With HSE06, we obtain for thortveitite-type Sc2Ge2O7 (space group C2/m) a theoretical band gap of 6.29 eV.

With r²SCAN, we obtain for Er2Co3Si5 (space group C2/c) (remark: 4f moments left out; the magnetic order is undecided) a highest magnetic moment on any atom of 0.56 μB, a magnetisation μ_0M of 0.05 T and a Fermi-level spin polarization magnitude of 2 %.

With r2SCAN+rVV10, we obtain for In5As3S3 (space group Cm) a G of 20 GPa and a modulus of elasticity in tension of 51 GPa.

Calculations on Ba3Mg4Ag4 (space group Immm) with r²SCAN yield a V/N of 28.7 Å^3/atom.

Calculations on a (101)-oriented Tl24CaZn7Cl40 surface (space group I-4m2) with r²SCAN yield a γ_surf of 0.17 J m⁻².

Calculations on Na2BaSi2O6 (space group P2_1) with an optimally tuned hybrid (PBE-based, with a spin-orbit correction) yield a theoretical lowest direct band gap minus fundamental band gap from the optimally tuned hybrid of 0.00 eV.

With r2SCAN+U, we obtain for LiCrMo2O8 (space group P-1) (element: O, face: (0 0 1)) an O vacancy formation energy E_vac at the surface of 3.30 eV.

Calculations on molybdenum digermanide (space group Pnma) with r²SCAN yield a minimum swap energy ΔE_swap over pairs of unlike atoms of 4.05 eV.

With HSE06, we obtain for Cs2SiB4O9 (space group C2) a theoretical lowest direct bandgap of 6.44 eV and a theoretical band-gap energy (incl. SOC) of 6.43 eV.

Calculations on a (110)-oriented Bi2TeS5 surface (space group Cmcm) with r2SCAN+rVV10 yield a γ_surf of 0.19 J m⁻².

In experiments on Bi2Sn4Se7 (cubic, Fm-3m), the density is 6.254 g/cm³ (298 K). With r2SCAN+rVV10, we obtain for Bi2Sn4Se7 (space group C2/m) a calculated density of 6.49 g/cm^3, an energy relative to competing phases of 58 meV/atom, an E_coh of 3.32 eV per atom and a density of states at the Fermi level of 0.06 per eV per atom.

Calculations on CuTi32O4N12 (space group R-3m) (no spin) with r²SCAN yield an E_form of -1.40 eV per atom.